DFT results

optB88-vdW run on triclinic PdPtNi2Si4 in P1, triclinic, P1 configuration, 33% heteroatomic pairs (remark: doubtful: it includes the strain energy of another functional's geometry) finished: energy of formation = -0.46 eV per atom
DFT (LDA) run on trigonal silver aluminum disulfide in P3m1, trigonal finished: mean electron mass = 0.36 electron masses